{"compound": "Ta2Cs3Te6", "space_group": "Cmmm, #65", "method": "PBE", "formation enthalpy [eV atom⁻¹]": -0.70}
{"compound": "3R-tantalum carbosulfide", "method": "r2SCAN+rVV10", "formation enthalpy [eV atom⁻¹]": -1.08}
{"compound": "MnCaSi2", "space_group": "Cmcm, #63", "method": "r2SCAN", "formation enthalpy [eV atom⁻¹]": -0.43}
{"compound": "TlAlSe2", "space_group": "I-4m2", "method": "HSEsol", "formation enthalpy [eV atom⁻¹]": -0.79}
{"compound": "CeYb4O5", "space_group": "I4/m", "method": "r2SCAN+U", "formation enthalpy [eV atom⁻¹]": -3.21}
{"compound": "AlCuNa2P2", "space_group": "Ibam, #72", "method": "r2SCAN", "formation enthalpy [eV atom⁻¹]": -0.59}
{"compound": "BeZrC", "space_group": "P6_3/mmc, #194", "method": "r2SCAN", "formation enthalpy [eV atom⁻¹]": -0.65}
{"compound": "Rb2Ge4O9", "space_group": "C2/m, #12", "method": "r2SCAN", "formation enthalpy [eV atom⁻¹]": -1.78}
{"compound": "ZrFeBa2O6", "space_group": "R-3m, #166", "method": "r2SCAN+U", "formation enthalpy [eV atom⁻¹]": -2.90}
{"compound": "LuInSe2", "space_group": "R-3m", "method": "HSE06", "formation enthalpy [eV atom⁻¹]": -1.40}
{"compound": "InCd2AgSe4", "space_group": "Pmn2_1, #31", "method": "r2SCAN+rVV10", "formation enthalpy [eV atom⁻¹]": -0.61}
{"compound": "Pb2Mg6Si", "space_group": "Immm, #71", "method": "r2SCAN", "formation enthalpy [eV atom⁻¹]": -0.17}
{"compound": "Ba2Cu(PO4)2", "space_group": "C2/m", "method": "HSE06", "formation enthalpy [eV atom⁻¹]": -2.60}
{"compound": "HgYCsO3", "space_group": "Cmcm, #63", "method": "r2SCAN+rVV10", "formation enthalpy [eV atom⁻¹]": -2.12}
{"compound": "LiLu2NbO6", "space_group": "R3", "method": "HSE06", "formation enthalpy [eV atom⁻¹]": -3.12}
{"compound": "Ir2TeI4", "space_group": "Cm, #8", "method": "r2SCAN+D3", "formation enthalpy [eV atom⁻¹]": -0.19}
{"compound": "GaFe3Ge2", "space_group": "P6/mmm, #191", "method": "r2SCAN", "formation enthalpy [eV atom⁻¹]": -0.08}
{"compound": "Hg4SF2", "space_group": "C2", "method": "r2SCAN+D4", "formation enthalpy [eV atom⁻¹]": -0.80}
{"compound": "Co3Li3Te2O12", "space_group": "P-1, #2", "method": "r2SCAN+U", "formation enthalpy [eV atom⁻¹]": -1.47}
{"compound": "Mo2Fe2O9", "space_group": "I4/m, #87", "method": "r2SCAN+U", "formation enthalpy [eV atom⁻¹]": -1.77}
{"compound": "YbOs2", "space_group": "P63/mmc", "system": "no spin", "method": "r2SCAN", "formation enthalpy [eV atom⁻¹]": -0.22}
{"compound": "B4CN4", "space_group": "Amm2, #38", "method": "PBE", "formation enthalpy [eV atom⁻¹]": -1.00}
{"compound": "Cu2LaNaP2", "space_group": "P6_3/mmc, #194", "method": "r2SCAN", "formation enthalpy [eV atom⁻¹]": -0.82}
{"compound": "In2PtCaBa4", "space_group": "Fmmm, #69", "system": "no spin", "method": "r2SCAN", "formation enthalpy [eV atom⁻¹]": -0.54}
{"compound": "RbCsS", "space_group": "P4/nmm, #129", "method": "r2SCAN", "formation enthalpy [eV atom⁻¹]": -1.20}
{"compound": "TaHf2LuO8", "space_group": "Cmc2_1, #36", "method": "PBEsol", "formation enthalpy [eV atom⁻¹]": -3.39}
{"compound": "thortveitite-type nickel pyroarsenate", "method": "r2SCAN", "formation enthalpy [eV atom⁻¹]": -1.28}
{"compound": "AlFeTl2O4", "space_group": "I-4, #82", "method": "r2SCAN+U", "formation enthalpy [eV atom⁻¹]": -1.82}
{"compound": "antiperovskite SnBa3O", "method": "r2SCAN", "formation enthalpy [eV atom⁻¹]": -1.62}
{"compound": "VFe2O5F", "space_group": "Pmn2_1, #31", "method": "r2SCAN+U", "formation enthalpy [eV atom⁻¹]": -2.06}
{"compound": "NiHo2BaO5", "space_group": "Immm, #71", "method": "HSE06", "formation enthalpy [eV atom⁻¹]": -2.99}
{"compound": "ScLiCs2I6", "space_group": "R-3m, #166", "method": "r2SCAN+rVV10", "formation enthalpy [eV atom⁻¹]": -1.60}